Compound & Symmetry & Method & Volume [Å^3/atom] \\
\hline
CaLa3Y3 & P-1 & r²SCAN & 36.8 \\
hexagonal BaZn$_{2}$Al$_{3}$ & No. 191 & r²SCAN & 20.8 \\
orthorhombic CaGdNi$_{2}$Zn & No. 44 & r²SCAN & 18.6 \\
monoclinic CaCdInCl$_{5}$ & No. 15 & r²SCAN+rVV10 & 29.4 \\